CaCoTeO6 (C2, monoclinic) was studied in r²SCAN+U and HSE06 (remark: signs depend on the cell's orientation), where its piezoelectric charge constant (d34) equals 1.2 pC/N and its piezoelectric charge constant (d36) equals 0.4 pC/N.
Within r²SCAN+U and HSE06, NaMnSi2O6 clinopyroxene is found to have a total (electronic + ionic) dielectric constant of 7.7.